DFT results

* Zn₂CdBeTe₄ in P4̄m2, no. 115: DFT-r2SCAN volumetric mass density 5.537 g/cm³, average distance from each atom to its closest neighbor 2.613 Å, a-axis length 4.298 Å, lattice parameter c 12.38 Å, avg. NN distance at the Be site (4 neighbors) 2.520 Å
* CdSbCl in P2₁/m, no. 11: optB88-vdW computed minimum direct band gap 0.823 eV
* ZrAsSe in Immm: DFT-PBEsol (remark: without LO-TO splitting) highest phonon wavenumber at q = 0 (without LO–TO splitting) 257 cm-1
* CdMgS₂ in P3m1, no. 156, -2% [11̄00] uniaxial strain: DFT-PBEsol computed electronic band gap 1.8 eV
* Sn3PtS7Te in R3m: MACE-MPA-0 (machine-learned potential) lowest q = 0 optical phonon frequency ν_opt (minus sign if imaginary) 57.45 cm-1
* platinum monoboride in I4/mmm, no. 139: DFT-HSE06 near-Fermi-level density of states (DOS, window half-width ≈ 0.4 eV) 0.076 states/eV per atom
* Sn₃Cd₂O₈ in C2/m, no. 12: SevenNet-0 (machine-learned potential) average volume per atom 14 Å3/atom
* PdNiLaAs₂ in I4̄m2, no. 119: DFT (LDA) near-Fermi-level density of states (DOS, window half-width ≈ 0.2 eV) 0.383 states/eV per atom
* Ru2AuGa4 in I4/mmm: rev-vdW-DF2 (remark: doubtful: it includes the strain energy of another functional's geometry) ΔE_f -0.1 eV per atom
* SnCr₂NiO₆ in R3, no. 146: r2SCAN+rVV10 (remark: doubtful) directional harmonic mean hole mass ⟨1/m_h*⟩⁻¹ 3.552 m0
* Mg₂SrF₆ in P3̄1m, no. 162: GW (G0W0@HSE06) computed electronic band gap 11.9 eV
* Hf2Zn2Sn in Cmmm: DFT-HSE06 lowest q = 0 optical phonon frequency ν_opt (minus sign if imaginary) 80.89 cm-1